Computed values

| formula | symmetry | method | second-order elastic constant C44 [GPa] | second-order elastic constant C55 [GPa] | second-order elastic constant C66 [GPa] | second-order elastic constant C15 [GPa] | second-order elastic constant C25 [GPa] | second-order elastic constant C35 [GPa] |
|---|---|---|---|---|---|---|---|---|
| MnNb3O8 | Cm | r2SCAN+U | 30.4 | 32.6 | 38.9 | 1.7 | -2.3 | 8.6 |